First-principles data

| Compound | Symmetry | System | Method | Remark | Energy of substitution [eV] |
|---|---|---|---|---|---|
| HfTi2B4 (hafnium titanium boride) | Immm | titanium-site zirconium, 1 in 10 | r2SCAN+SOC | doubtful: it includes the strain energy of another functional's geometry | 0.63 |
| W-Mn compound WMn2 | Fd-3m | manganese-site iron, 1 in 16 | DFT (PBEsol) | - | 0.02 |